Simulation summary

formula & system & theory & shortest bond from adsorbate H to surface Mo [Å] & H-H bond length within the adsorbate [Å] \\
\hline
H₂ on C₆H₆-precovered Mo(110) (1.1 C₆H₆/nm²) & slab cell with a surface area of 1.75 nm² & rev-vdW-DF2 & 1.90 & 0.87 \\